{"compound": "uncovered (0001) face of ruthenium", "system": "surface Ru atom (bonded to H and 9 Ru, and to Ge of the adsorbate; 0.1 Å above the adsorbate-free surface's top heavy atom; one of 3 alike) beside reacted GeH4 (split into GeH (on Ru) and 3 × H (on Ru)), adsorbed at a surface density of 0.99 × 10¹⁴ per cm²", "method": "PBEsol ΔSCF on r2SCAN+rVV10 geometries", "remark": "its lab check passed, but had no case like this; other products may be lower", "Ru 3d5/2 binding energy (referenced to the Fermi level, calibrated to one measured line) [eV]": 279.66, "Ru 3d5/2 chemical shift referenced to the substrate's own Ru 3d5/2 line [eV]": -0.33}